{"formula": "monoclinic HfO2", "case": "sulfur substitutional on oxygen next to a strontium substitutional on hafnium, charge -1, spin 1/2, on the O site with 3 Hf at a mean 2.08 Å, about C1 symmetry, nucleus: Sr with 6 O at 2.27 to 2.47 Å and 1 S at 2.92 Å, part of the defect, 2.92 Å from the atom with the most spin", "xc": "DD-PBE0 on HSE06 geometries", "remark": "this charge is never the stable one", "electric quadrupole coupling constant of strontium-87 [MHz]": 67.6, "N↑ − N↓ in the atom's Voronoi cell [electrons]": 0.019}
{"formula": "β-Ga2O3", "case": "strontium substitutional on gallium, charge 0, spin 1/2, on the Ga site with 6 O at a mean 2.00 Å, about C1 symmetry, nucleus: Sr with 7 O at 2.25 to 2.95 Å, part of the defect, 2.39 Å from the atom with the most spin", "xc": "hybrid DFT (HSE06)", "remark": "a lower, rearranged state exists", "electric quadrupole coupling constant of strontium-87 [MHz]": 80.2, "EFG asymmetry parameter η": 0.42, "N↑ − N↓ in the atom's Voronoi cell [electrons]": 0.012, "s-projected spin magnetization within the atom's PAW sphere [electrons]": 0.001, "p-projected spin magnetization within the atom's PAW sphere [electrons]": 0.009, "d-orbital spin population in the atom's PAW sphere [electrons]": 0.004}
{"formula": "ordered Hf0.5Zr0.5O2", "sg": "Pc, no. 7", "case": "strontium substitutional on hafnium next to a titanium substitutional on hafnium, polar orthorhombic phase, Hf and Zr in alternate (001) planes, charge -1, spin 1/2, about C1 symmetry, nucleus: Sr with 8 O at 2.33 to 3.02 Å, part of the defect, 2.33 Å from the atom with the most spin", "xc": "hybrid DFT (HSE06)", "remark": "this charge is never the stable one; the sign means little, as η is near 1", "electric quadrupole coupling constant of strontium-87 [MHz]": -34.4, "EFG asymmetry parameter η": 0.97}